Computed values

When B diffusing outward at the Ru(10-11) surface (boron at 1.5 atoms per nm², moving from its lowest energy minimum at depths of 2.15 to 4.3 Å to its lowest at depths up to 2.15 Å) is calculated with BEEF-vdW + harmonic transition-state theory on rescaled rev-vdW-DF2 geometries and vibrations (remark: not checked against measurements), the log₁₀[k(200 °C)/s⁻¹] is -3.5, the log₁₀[k(300 °C)/s⁻¹] is -0.6 and the log₁₀[k(400 °C)/s⁻¹] is 1.4.